Calculated properties

VNiGe [P21/m], (110) surface, 11.3 Å film
functional: LDA
density of states N(E) averaged over approximately E_F ± 0.2 eV: 0.886 states/eV per atom

intermetallic TaNb6Mo2(100) surface [C2/m, monoclinic], film thickness 9.7 Å
functional: GGA-PBEsol
density of states N(E) averaged over approximately E_F ± 0.2 eV: 1.028 states/eV per atom

intermetallic BaPdIn(001) surface [P213, cubic], film thickness 10.7 Å
functional: r²SCAN
density of states N(E) averaged over approximately E_F ± 0.2 eV: 0.607 states/eV per atom

Mg2HfZn3 [P4/mmm], (110) surface, 8.9 Å film
functional: HSE
density of states N(E) averaged over approximately E_F ± 0.2 eV: 0.392 states/eV per atom

V4Fe5Ga [P4/mmm], (110) surface, 6.0 Å film
functional: r²SCAN
remark: doubtful
density of states N(E) averaged over approximately E_F ± 0.2 eV: 0.862 states/eV per atom
spin polarization near E_F: -28.98 %
maximum site-projected spin moment: 2.244 μB

intermetallic MgRh2In(110) surface [Fm-3m, cubic], film thickness 8.9 Å
functional: LDA
remark: doubtful
density of states N(E) averaged over approximately E_F ± 0.2 eV: 0.559 states/eV per atom

intermetallic CaRuSn(100) surface [P4/nmm, tetragonal], film thickness 11.3 Å
functional: LDA
density of states N(E) averaged over approximately E_F ± 0.2 eV: 0.657 states/eV per atom

intermetallic PtAuAg2 [P-6m2, hexagonal]
functional: MS-PBEl
density of states N(E) averaged over approximately E_F ± 0.2 eV: 0.338 states/eV per atom
average band velocity magnitude at E_F: 9.331 10⁵ m/s

intermetallic Ca4PdAg(101) surface [P4/mcc, tetragonal], film thickness 9.5 Å
functional: mBEEF
density of states N(E) averaged over approximately E_F ± 0.2 eV: 0.667 states/eV per atom

Ba2Sr6Au [Fm-3m], (111) surface, 14.1 Å film
functional: HSE
remark: doubtful
density of states N(E) averaged over approximately E_F ± 0.2 eV: 1.055 states/eV per atom

scandium nitride (Sc2N) [I41/amd, tetragonal], (001) surface plane, film thickness 4.7 Å
functional: r²SCAN
density of states N(E) averaged over approximately E_F ± 0.2 eV: 0.850 states/eV per atom

intermetallic TiFe2Al5 [I4/mmm, tetragonal]
functional: HSE
density of states N(E) averaged over approximately E_F ± 0.2 eV: 0.294 states/eV per atom
spin polarization near E_F: -9.87 %
maximum site-projected spin moment: 2.850 μB

intermetallic MnFe3PtPd, slab cut parallel to the (110) plane, ≈8-Å-thick layer with the outermost Mn substituted by Cr, indices in the ordered crystal's lattice basis
functional: r²SCAN
density of states N(E) averaged over approximately E_F ± 0.2 eV: 0.653 states/eV per atom
spin polarization near E_F: -28.42 %
maximum site-projected spin moment: 3.696 μB

intermetallic TaSn2(0001) surface [P6422, hexagonal], film thickness 14.8 Å
functional: r²SCAN-L
density of states N(E) averaged over approximately E_F ± 0.2 eV: 0.796 states/eV per atom

Y5PtZn4 [P4/mmm], (101) surface, 13.8 Å film
functional: HSE
density of states N(E) averaged over approximately E_F ± 0.2 eV: 0.719 states/eV per atom

intermetallic Y4AuCu2Zn(10-10) surface [R-3m, rhombohedral], film thickness 7.1 Å
functional: BLYP
density of states N(E) averaged over approximately E_F ± 0.2 eV: 0.952 states/eV per atom

cesium sodium titanium chloride (Cs2NaTiCl6) [Fm-3m, cubic], (110) surface plane, film thickness 7.3 Å
functional: LDA
density of states N(E) averaged over approximately E_F ± 0.2 eV: 0.733 states/eV per atom
spin polarization near E_F: 100 %
maximum site-projected spin moment: 0.897 μB

intermetallic VMo11(001) surface [Immm, orthorhombic], film thickness 13.2 Å
functional: HSEsol
density of states N(E) averaged over approximately E_F ± 0.2 eV: 0.511 states/eV per atom

CaCu2Al [R3m]
functional: LDA
density of states N(E) averaged over approximately E_F ± 0.2 eV: 0.509 states/eV per atom
average band velocity magnitude at E_F: 5.988 10⁵ m/s

BaRh2Sb [R-3m], (11-20) surface, 6.7 Å film
functional: HSE
density of states N(E) averaged over approximately E_F ± 0.2 eV: 0.313 states/eV per atom

intermetallic SrPdAl3(100) surface [I4mm, tetragonal], film thickness 13.0 Å
functional: r²SCAN+rVV10
remark: doubtful
density of states N(E) averaged over approximately E_F ± 0.2 eV: 0.473 states/eV per atom

magnesium yttrium sulfide (MgY8S4) [I4/m, tetragonal], (101) surface plane, film thickness 7.3 Å
functional: HSE
density of states N(E) averaged over approximately E_F ± 0.2 eV: 0.572 states/eV per atom

Ti2NbSb [P4/mmm]
functional: HSE
density of states N(E) averaged over approximately E_F ± 0.2 eV: 0.590 states/eV per atom
average band velocity magnitude at E_F: 4.085 10⁵ m/s

lanthanum indium germanide (La3InGe) [Fmmm, orthorhombic], (110) surface plane, film thickness 11.6 Å
functional: HSE
density of states N(E) averaged over approximately E_F ± 0.2 eV: 0.711 states/eV per atom

titanium antimonide (Ti3Sb) [I4/mcm, tetragonal], (101) surface plane, film thickness 4.6 Å
functional: GGA-PBEsol
density of states N(E) averaged over approximately E_F ± 0.2 eV: 1.140 states/eV per atom

intermetallic V2FePt6(10-10) surface [P-62m, hexagonal], film thickness 19.1 Å
functional: r²SCAN+rVV10
remark: not the ground state
density of states N(E) averaged over approximately E_F ± 0.2 eV: 0.744 states/eV per atom
spin polarization near E_F: 6.04 %
maximum site-projected spin moment: 3.417 μB

MnCo4Ni8 [C2/m], (100) surface, 7.8 Å film
functional: r²SCAN
density of states N(E) averaged over approximately E_F ± 0.2 eV: 0.945 states/eV per atom
spin polarization near E_F: -70.33 %
maximum site-projected spin moment: 3.609 μB

magnesium bismuth nitride (Mg2BiN) [R-3m, rhombohedral], (11-20) surface plane, film thickness 8.2 Å
functional: r²SCAN
density of states N(E) averaged over approximately E_F ± 0.2 eV: 0.416 states/eV per atom

intermetallic Pd4Ni, slab cut parallel to the (001) plane, parent-cubic {100} orientation, thickness of about 9 Å, with replacement of the outermost palladium by platinum
functional: SCAN+rVV10
density of states N(E) averaged over approximately E_F ± 0.2 eV: 1.133 states/eV per atom
spin polarization near E_F: -42.79 %
maximum site-projected spin moment: 1.051 μB

LaNi2Ga [R-3m], (10-10) surface, 12.0 Å film
functional: r²SCAN
density of states N(E) averaged over approximately E_F ± 0.2 eV: 0.682 states/eV per atom

intermetallic Ni2Cu(101) surface [I41/amd, tetragonal], film thickness 10.3 Å
functional: r²SCAN+rVV10
density of states N(E) averaged over approximately E_F ± 0.2 eV: 0.858 states/eV per atom
spin polarization near E_F: -70.38 %
maximum site-projected spin moment: 0.876 μB

zirconium titanium carbide (ZrTi2C3) [I4/mmm, tetragonal], (110) surface plane, film thickness 8.9 Å
functional: LDA
density of states N(E) averaged over approximately E_F ± 0.2 eV: 0.187 states/eV per atom